Calculated properties

Te$_{50}$As$_{22}$S$_{22}$Se$_6$ glass / r2SCAN (remark: a learned potential made the glass) / static relative permittivity ε$_r$ 19.5